First-principles data

Task: estimate the DD-PBE0 on HSE06 geometries result for Ta on Hf's site next to interstitial H in HfO2 (Pca21) (charge -3, spin 1/2, about C1 symmetry, nucleus: Hf with 7 O at 2.04 to 2.27 Å, 3.47 Å from the atom with the most spin) (remark: hardly checked against measurements for such a metal; the electron may be partly the host's own; the isotropic part lacks core polarization).
Answer: isotropic ¹⁷⁷Hf hyperfine coupling a 16.1 MHz and axial ¹⁷⁷Hf hyperfine coupling b (A∥ = a + 2b) 0.25 MHz